DFT results

GGA-PBEsol gives TiSi2O6 (space group C2) (+2% biaxial strain in the (100) plane, other dimensions held) (remark: doubtful) a CBM effective mass of 4.39 m₀.
PBE+D3(BJ) gives orthorhombic AlB$_7$N$_8$ (space group Imm2) (remark: doubtful) a CBM effective mass of 0.96 m₀.
GGA-PBE predicts that rhombohedral SrGeO$_3$ (strontium metagermanate) (space group R32) (at 20 gigapascals) has a CBM effective mass of 0.39 m₀.
GGA-PBE predicts that AlBAs2 (space group R3m) has a CBM effective mass of 0.12 m₀.
GGA-PBEsol predicts that corundum-type In2O3 (space group R-3c) (-1.5% biaxial strain in the (0001) plane) has a CBM effective mass of 0.16 m₀. When unstrained In2O3 (Ia-3) is measured, the electron mass is 0.3 m_e (crystalline).
GGA-PBEsol gives beta-tridymite silicon(IV) oxide (space group P6$_3$/mmc) (biaxially strained by +2% in the (0001) plane, cell otherwise fixed) a CBM effective mass of 0.56 m₀. In the lab, SiO2 (amorphous) shows an electron mass of 0.5 m_e (film, tunnelling effective mass, thermally grown thin oxide, Fowler-Nordheim tunnelling).
GGA-PBEsol predicts that orthorhombic Pb$_2$SnTiO$_6$ (space group Pmm2) (under +4.5% shear between [100] and [001]) has a CBM effective mass of 0.71 m₀.
GGA-PBE gives La2Cl3Br3 (space group Pm) (+5.4% shear strain between [010] and [001]) (remark: doubtful) a CBM effective mass of 6.36 m₀.